DFT results

SrRuFeGe₂ (space group I4̄m2), (100) surface plane, 6.1 Å film by DFT-r2SCAN → electron work function 3.6 eV
V6Mo (space group C2/m), (100) surface, 17.8 Å film by DFT-PBEsol → electron work function 4.1 eV
Zr$_{3}$Ir$_{2}$AuAl$_{3}$ (space group P$\bar{6}$2m), (10$\bar{1}$0) surface plane, 12.6 Å film by DFT-r2SCAN → electron work function 4.0 eV
In$_{3}$Se$_{4}$, 2D slab by DFT-r2SCAN → electron work function 5.1 eV